At the r2SCAN level, ordered Ba₀.₅Sr₀.₅C₂ in P1̄ shows a static k value of 9.4. According to r2SCAN, ordered Sn₀.₆Si₀.₄ in Imm2 (-0.5% strain applied along the [010] axis) (remark: without LO-TO splitting) has an ω_max(Γ) of 384 cm^-1. According to PET-OMAD-S (machine-learned potential), tantalum tungsten molybdenum nitride (Ta₂WMoN₄) in P3m1 (remark: without LO-TO splitting) has an ω_max(Γ) of 604 cm^-1. At the r2SCAN level, ordered InTe₀.₅S₀.₅ in Pmn2₁ (remark: doubtful: it relaxed to a cell whose proportions differ from the given one's by over 8%) shows a hole conductivity effective mass (directional harmonic mean) of 0.716 m_0, an isotropic shear modulus μ (Hill approximation) of 15.09 GPa, a Young's modulus E in the Hill approximation of 36.67 GPa, a highest Γ-point phonon frequency of the simulation cell of 305.6 cm^-1, a ΔE_mix vs. Pnnm InS and Pnnm InTe of 34.81 meV/atom and a Poisson's ratio (Voigt–Reuss–Hill average) of 0.215.